First-principles data

## Cd₄SbAs₃Br₄ (Cm)
rVV10 results
Debye characteristic temperature from elastic data: 159.2 K

## SrCu₂ (P6/mmm)
LDA results
Debye characteristic temperature from elastic data: 269.7 K

## WRu₃ (I4/mmm)
PBEsol results
Debye characteristic temperature from elastic data: 493.8 K

## Ti₃Pt₃Ge₂Si (I4̄m2)
PBEsol results
Debye characteristic temperature from elastic data: 340.4 K

## ordered Cs₀.₅K₀.₅NaTe (P4mm)
PBEsol results
Debye characteristic temperature from elastic data: 148.9 K

## Ca2ThTe4 (Cmmm)
PBEsol results
Debye characteristic temperature from elastic data: 178.0 K

## Mo₃Ru₂Cu₃ (Amm2)
PBEsol results
Debye characteristic temperature from elastic data: 326.0 K

## In3GaAlAs5 (Imm2)
PBEsol results
Debye characteristic temperature from elastic data: 273.0 K